First-principles data

According to DFT-r2SCAN, FeU2Se5 in C2/c has an avg. Bader charge (Fe) of 1.00 e, an avg. Bader charge (U) of 1.99 e and an avg. Bader charge (Se) of -0.99 e.
At the DFT-r2SCAN level, Ca₂SnZn in P2₁/m shows an avg. Bader charge (Ca) of 1.35 e, an avg. Bader charge (Zn) of -0.93 e and an avg. Bader charge (Sn) of -1.78 e.
According to r2SCAN+rVV10, K₂SnTe₃ in Cmce has an avg. Bader charge (K) of 0.79 e, an avg. Bader charge (Sn) of 0.79 e and an avg. Bader charge (Te) of -0.79 e.
According to r2SCAN+rVV10, Au₃Bi₄Pr₃ in I4̄3d has an avg. Bader charge (Pr) of 1.61 e, an avg. Bader charge (Au) of -1.09 e and an avg. Bader charge (Bi) of -0.39 e.
According to r2SCAN+rVV10, C6H16I2N2Pd in C2/c has an avg. Bader charge (N) of -1.03 e, an avg. Bader charge (H) of 0.05 e, an avg. Bader charge (Pd) of 0.41 e, an avg. Bader charge (C) of 0.28 e and an avg. Bader charge (I) of -0.38 e.
According to DFT-r2SCAN, Rh₆TiW in P6̄m2 has an avg. Bader charge (Ti) of 1.55 e, an avg. Bader charge (W) of 1.08 e and an avg. Bader charge (Rh) of -0.44 e.
At the DFT-r2SCAN level, Al₄Ge₂LaRu in P4/mmm shows an avg. Bader charge (La) of 1.46 e, an avg. Bader charge (Ru) of -4.56 e, an avg. Bader charge (Al) of 1.67 e and an avg. Bader charge (Ge) of -1.80 e.
According to DFT-r2SCAN, La2PdZn4Ge3 in P-4m2 has an avg. Bader charge (La) of 1.52 e, an avg. Bader charge (Pd) of -0.84 e, an avg. Bader charge (Zn) of 0.07 e and an avg. Bader charge (Ge) of -0.83 e.
At the DFT-r2SCAN level, MnMoTa₂ in Pmma shows an avg. Bader charge (Ta) of 0.65 e, an avg. Bader charge (Mo) of -0.62 e and an avg. Bader charge (Mn) of -0.68 e.
At the r2SCAN+rVV10 level, Bi₅La in Cmmm shows an avg. Bader charge (La) of 1.39 e and an avg. Bader charge (Bi) of -0.28 e.
At the DFT-r2SCAN level, ruthenium metal in P6₃/mmc shows an avg. Bader charge (Ru) of 0.00 e.
At the DFT-r2SCAN level, Al₄CaO₁₁Si₂ in Cc shows an avg. Bader charge (Ca) of 1.64 e, an avg. Bader charge (Al) of 2.59 e, an avg. Bader charge (Si) of 3.32 e and an avg. Bader charge (O) of -1.69 e.
At the r2SCAN+rVV10 level, C₁₆H₁₁MnMoO₉S₂ in P1̄ shows an avg. Bader charge (Mn) of 0.97 e, an avg. Bader charge (Mo) of 1.40 e, an avg. Bader charge (H) of 0.10 e, an avg. Bader charge (C) of 0.49 e, an avg. Bader charge (O) of -1.19 e and an avg. Bader charge (S) of -0.28 e.
At the r2SCAN+rVV10 level, Bi₂Cs₄Hg₂Zn in C2/m shows an avg. Bader charge (Cs) of 0.70 e, an avg. Bader charge (Hg) of -0.37 e, an avg. Bader charge (Zn) of -0.05 e and an avg. Bader charge (Bi) of -1.01 e.
At the r2SCAN+rVV10 level, C11H10O2 in P21 shows an avg. Bader charge (C) of 0.12 e, an avg. Bader charge (H) of 0.11 e and an avg. Bader charge (O) of -1.20 e.
According to r2SCAN+rVV10, BeF₆Sn₂ in C2/c has an avg. Bader charge (Be) of 1.79 e, an avg. Bader charge (Sn) of 1.63 e and an avg. Bader charge (F) of -0.84 e.
According to DFT-r2SCAN, YZn₄Zr in Pmmm has an avg. Bader charge (Y) of 1.60 e, an avg. Bader charge (Zr) of 1.38 e and an avg. Bader charge (Zn) of -0.74 e.
According to r2SCAN+rVV10, Cs₃LiSe₆U₂ in C2/m has an avg. Bader charge (Cs) of 0.77 e, an avg. Bader charge (Li) of 0.92 e, an avg. Bader charge (U) of 1.98 e and an avg. Bader charge (Se) of -1.20 e.
At the r2SCAN+rVV10 level, Cl₉K₂Ta₃ in C2/m shows an avg. Bader charge (K) of 0.87 e, an avg. Bader charge (Ta) of 1.43 e and an avg. Bader charge (Cl) of -0.67 e.
According to DFT-r2SCAN, Ca3UO6 in P21/c has an avg. Bader charge (Ca) of 1.60 e, an avg. Bader charge (U) of 2.93 e and an avg. Bader charge (O) of -1.29 e.
According to DFT-r2SCAN, SrRhGa4 in Cmcm has an avg. Bader charge (Sr) of 1.31 e, an avg. Bader charge (Rh) of -1.11 e and an avg. Bader charge (Ga) of -0.05 e.
At the DFT-r2SCAN level, Na₆O₆W in R3̄ shows an avg. Bader charge (Na) of 0.86 e, an avg. Bader charge (W) of 3.10 e and an avg. Bader charge (O) of -1.38 e.
According to r2SCAN+rVV10, Cs3RbNa2Bi2 in P3m1 has an avg. Bader charge (Cs) of 0.61 e, an avg. Bader charge (Rb) of 0.68 e, an avg. Bader charge (Na) of 0.74 e and an avg. Bader charge (Bi) of -1.99 e.
At the DFT-r2SCAN level, Ag₁₄Mn₂Se₉ in P3̄ shows an avg. Bader charge (Ag) of 0.31 e, an avg. Bader charge (Mn) of 1.09 e and an avg. Bader charge (Se) of -0.73 e.